ZrO2 in P42/nmc, Ce on Zr's site by DD-RSH-CAM (remark: not checked against measurements) -> photoluminescence linewidth at room temperature for recombination of a valence-band hole with the defect in charge state -1 0.72 eV
bromellite (BeO), In dopant on a Be site (InBe) by HSE06 hybrid DFT (remark: this method missed its lab check on levels) -> photoluminescence linewidth at room temperature for recombination of a valence-band hole with the defect in charge state 0 0.85 eV
BN in F-43m, Si on N's site by DD-RSH-CAM (remark: this method missed its lab check on levels) -> free-to-bound emission linewidth at room temperature (electron capture in charge state 0) 0.74 eV
wurtzite CdSe in #186, Cr interstitial defect (Crᵢ) by DD-RSH-CAM (remark: a lower state may be missing; this method missed its lab check on levels) -> photoluminescence linewidth at room temperature for recombination of a valence-band hole with the defect in charge state +1 0.41 eV